Computed values

## O interstitial in amorphous InGaZnO4, at a site where it rests at charge 0 as a peroxide ion, with O bonded to In at 2.24 Å, In at 2.25 Å, In at 2.30 Å, and O bonded to Ga at 2.09 Å, Ga at 2.32 Å
DD-PBE0 results
remark: a learned potential made the glass; not checked against measurements, and a related check on crystals missed; one site in one model
(0/2−) thermodynamic transition level below the conduction band edge: 1.48 eV
(0/2−) thermodynamic transition level above the valence band edge: 1.82 eV